DFT results

## cubic MnZn$_{4}$ (Im$\bar{3}$m, no. 229)
HSE06 results
remark: not the ground state
heat of formation: 0.34 eV/atom

## B2 ScRh (Pm-3m)
PBEsol results
isotropic aggregate V$_{P}$: 5.584 km s⁻¹
polycrystalline transverse sound velocity: 2.854 km s⁻¹
elastic Debye temperature θ$_{D}$: 376.3 K
measured: Debye temperature 409 K (CsCl type, calorimetric, extrapolated to 0 K)

## Y3Fe2In (P4/mmm)
TASK results
magnetization M: 0.60 μ_B/atom

## KCaAt3 (P63/mmc)
PET-MAD-S 1.6 (machine-learned potential) results
volume per atom: 48.4 Å3/atom

## Cu2WBr6 (R-3)
HSE06 results
magnetization M: 0.22 μ_B/atom

## tetragonal Be$_{2}$LiGaSe$_{4}$ (I$\bar{4}$2m, no. 121)
PBEsol results
C$_{13}$: 45.52 GPa
C$_{33}$: 96.35 GPa
C$_{44}$: 38.49 GPa
VRH Poisson's ratio: 0.277
isotropic aggregate V$_{P}$: 4.811 km s⁻¹
polycrystalline transverse sound velocity: 2.673 km s⁻¹

## orthorhombic MgCdZn$_{2}$O$_{4}$ (Cmmm, no. 65)
HSE06 results
theoretical minimum direct band gap: 2.522 eV

## cubic TiRuNiAl (F$\bar{4}$3m, no. 216), in the TiFeNiAl lattice
PBEsol results
remark: without LO-TO splitting
highest phonon wavenumber at q = 0 (without LO–TO splitting): 371 cm^-1

## Cl4 In1 K2 Rb1 (P2/m, No. 10), -1.5% (001) biaxial strain
PET-OMat-S (machine-learned potential) results
volume per atom: 33.6 Å3/atom

## Y6Zn3AlGa2 (Immm), +2.4% uniaxial strain along [001]
HSE06 results
volume per atom: 23.3 Å3/atom

## tetragonal BaCa$_{2}$Zn (P4/mmm, no. 123)
PBEsol results
remark: without LO-TO splitting
highest phonon wavenumber at q = 0 (without LO–TO splitting): 160 cm^-1

## trigonal Hf$_{6}$CO$_{2}$ (P$\bar{3}$1m, no. 162)
PBEsol+U results
density of states N(E) averaged over approximately E$_{F}$ ± 0.2 eV: 0.788 states/eV per atom